Calculated properties

Calculations on conversion of the ring species cyclo[CH(O)CH2CH2CHCHCH2CH2CH]* to cyclo[CCH(O)CH2CH2CHCHCH2CH2]* with release of H* onto Ir(111) with rev-vdW-DF2 yield a C-H distance in the transition state (breaking bond) of 1.59 Å, a magnitude of the transition state's imaginary frequency (rigid slab) of 752 cm-1, a net Bader charge on the adsorbate in the transition state of -0.57 e and a zero-point correction to the forward barrier of -0.11 eV. Calculations on c-[CH(O)CHCHCHCHCH]* + O* → c-[CCHCHCH(O)CHCH]* + OH* on Mo(110) with rev-vdW-DF2 yield a C-H distance in the transition state (breaking bond) of 1.63 Å, a H-O distance in the transition state (forming bond) of 1.14 Å, a magnitude of the transition state's imaginary frequency (rigid slab) of 939 cm-1, a net Bader charge on the adsorbate in the transition state of -2.52 e and a zero-point correction to the forward barrier of -0.11 eV. With rev-vdW-DF2, we obtain for dissociation of adsorbed N(CH3)3 into CH3N(CH2)CH3* and H* on Al-terminated Al3Ta(110) a C-H distance in the transition state (breaking bond) of 1.50 Å, a magnitude of the transition state's imaginary frequency (rigid slab) of 1382 cm-1, a net Bader charge on the adsorbate in the transition state of -0.78 e and a zero-point correction to the forward barrier of -0.18 eV. With rev-vdW-DF2, we obtain for the surface reaction cyclo[C(C(CH)(CH2))CCHC(CH2)CHCH](a) → cyclo[C(C(C)(CH2))CCHC(CH2)CHCH](a) + H(a) on the Ru(10-15) facet a C-H distance in the transition state (breaking bond) of 1.48 Å, a magnitude of the transition state's imaginary frequency (rigid slab) of 719 cm-1, a net Bader charge on the adsorbate in the transition state of -1.44 e and a zero-point correction to the forward barrier of -0.18 eV. Calculations on the surface reaction CHCHC(CHC)CHCH* + O* ⟶ CHCHC(CHC)CHC* + OH* on the Co(0001) slab with rev-vdW-DF2 yield a C-H distance in the transition state (breaking bond) of 1.39 Å, a H-O distance in the transition state (forming bond) of 1.28 Å, a magnitude of the transition state's imaginary frequency (rigid slab) of 1471 cm-1, a net Bader charge on the adsorbate in the transition state of -2.25 e and a zero-point correction to the forward barrier of -0.14 eV. Calculations on the decomposition of surface-bound CH2C(C)NCHC to surface-bound CHC(C)NCHC and hydrogen adatom on Ni(111) with rev-vdW-DF2 yield a C-H distance in the transition state (breaking bond) of 1.78 Å, a magnitude of the transition state's imaginary frequency (rigid slab) of 793 cm-1, a net Bader charge on the adsorbate in the transition state of -1.13 e and a zero-point correction to the forward barrier of -0.15 eV. Calculations on the decomposition of surface-bound CH3NCH2 to surface-bound CH2NCH2 and hydrogen adatom on Cu(111) with rev-vdW-DF2 yield a C-H distance in the transition state (breaking bond) of 1.65 Å, a magnitude of the transition state's imaginary frequency (rigid slab) of 992 cm-1, a net Bader charge on the adsorbate in the transition state of -0.43 e and a zero-point correction to the forward barrier of -0.20 eV. Calculations on CH2CH* dissociation to CH2C* + H* over Si-terminated TiSi(210) (lattice constants b < c < a) with rev-vdW-DF2 yield a C-H distance in the transition state (breaking bond) of 1.73 Å, a magnitude of the transition state's imaginary frequency (rigid slab) of 980 cm-1, a net Bader charge on the adsorbate in the transition state of -1.51 e and a zero-point correction to the forward barrier of -0.14 eV. Calculations on the surface dissociation step CHCHCCH* + * → CHCHCC* + H* on Co/Si-terminated CoSi2(110) with rev-vdW-DF2 yield a C-H distance in the transition state (breaking bond) of 1.66 Å, a magnitude of the transition state's imaginary frequency (rigid slab) of 961 cm-1, a net Bader charge on the adsorbate in the transition state of -2.30 e and a zero-point correction to the forward barrier of -0.21 eV. Calculations on the elementary step CH3CHCH2* → CH3CHCH* + H* on the N-terminated (10-11) surface of ε-phase TaN with rev-vdW-DF2 yield a C-H distance in the transition state (breaking bond) of 1.36 Å, a magnitude of the transition state's imaginary frequency (rigid slab) of 483 cm-1, a net Bader charge on the adsorbate in the transition state of -0.87 e and a zero-point correction to the forward barrier of -0.12 eV. With rev-vdW-DF2, we obtain for the surface reaction CH2C(O)CHCHCHC* + O* ⟶ CH2C(O)CCHCHC* + OH* on the Rh(211) slab a C-H distance in the transition state (breaking bond) of 1.58 Å, a H-O distance in the transition state (forming bond) of 1.09 Å, a magnitude of the transition state's imaginary frequency (rigid slab) of 435 cm-1, a net Bader charge on the adsorbate in the transition state of -1.49 e and a zero-point correction to the forward barrier of -0.15 eV. With rev-vdW-DF2, we obtain for cleavage of hydrogen from surface-bound CH3CCH2, with CH2CCH2 and H both staying adsorbed, on tetragonal WSi2(112) terminated by silicon a C-H distance in the transition state (breaking bond) of 1.61 Å, a magnitude of the transition state's imaginary frequency (rigid slab) of 1060 cm-1, a net Bader charge on the adsorbate in the transition state of -1.72 e and a zero-point correction to the forward barrier of -0.16 eV. With rev-vdW-DF2, we obtain for CH2NH2_ad → CHNH2_ad + H_ad on TiSi2(021) (C49 phase, Si termination, axes b > c > a) a C-H distance in the transition state (breaking bond) of 1.64 Å, a magnitude of the transition state's imaginary frequency (rigid slab) of 1043 cm-1, a net Bader charge on the adsorbate in the transition state of -0.95 e and a zero-point correction to the forward barrier of -0.19 eV. Calculations on the reaction C2H5* → CH3CH* + H* on Si-terminated tetragonal MoSi2(112) with rev-vdW-DF2 (remark: the barrier may be too low, as DFT didn't follow the whole path) yield a C-H distance in the transition state (breaking bond) of 1.74 Å, a magnitude of the transition state's imaginary frequency (rigid slab) of 731 cm-1, a net Bader charge on the adsorbate in the transition state of -1.07 e and a zero-point correction to the forward barrier of -0.16 eV. Calculations on the formation of CCHCHCC* and H* from CCHCHCHC* on the Al/Ni-terminated NiAl(110) slab with O preadsorbed at an areal density of 8.5 nm⁻² (slab area 0.94 × 10⁻¹⁴ cm² per cell) with rev-vdW-DF2 (remark: the surface itself rearranges; the layer rearranges into a higher form than its reference, and a lower one may exist) yield a C-H distance in the transition state (breaking bond) of 1.49 Å, a magnitude of the transition state's imaginary frequency (rigid slab) of 1104 cm-1, a net Bader charge on the adsorbate in the transition state of -2.35 e and a zero-point correction to the forward barrier of -0.20 eV. With rev-vdW-DF2, we obtain for the reaction Co(iPr-dad)2* → Co(CH3CH(CH3)NCHCNCH(CH3)CH3)(iPr-dad)* + H* on Co/Si-terminated CoSi(100) (iPr-dad: 1,4-diisopropyl-1,4-diazabutadiene) a C-H distance in the transition state (breaking bond) of 1.79 Å, a magnitude of the transition state's imaginary frequency (rigid slab) of 452 cm-1, a net Bader charge on the adsorbate in the transition state of -0.26 e and a zero-point correction to the forward barrier of -0.18 eV.